Simulation summary

Pt₂Al₃ (P-3m1), +1% uniaxial strain along [11-20] by r²SCAN → average lateral strain -0.275 %
Ag₅Al₄ (Immm), -1.2% biaxial strain in the (010) plane by r²SCAN → atomic volume 16.4 Å^3/atom
Li₄IrO₄ (I4/m) by HSE06 (remark: not the ground state) → computed band gap Eg 2.04 eV
Y₆In₃O₂ (I4/mmm), +2.4% biaxial strain in the (001) plane by HSE06 → atomic volume 25.3 Å^3/atom